Simulation summary

According to rev-vdW-DF2//r²SCAN+rVV10, the reaction Al(acnac)3* + 3 H* (on O) → Al vacancy holding 3 H + Al(acnac)3(g) (acnac = 4-iminopent-2-en-2-olate) at a top Al atom (originally bonded to 3 O) on Al₂O₃(0001) (α phase, bare surface) (cell area 1.37 nm²) (remark: not checked against measurements; a state may be metastable; crowded by its periodic images) has a desorption energy of the etch product of 4.73 eV.
At the r²SCAN+rVV10 level, Pca2₁ Hf₀.₅Zr₀.₅O₂ with 3.12% Si on the cation sites (0 GPa, Zr₁₆Hf₁₅SiO₆₄ quasirandom supercell, single configuration, single domain, 1-axis on the long axis, 3-axis on the polarization vector as defined from cubic fluorite) (remark: not checked against measurements) shows an elastic constant C44 of 91 GPa, an elastic constant C55 of 93 GPa and an elastic constant C66 of 127 GPa.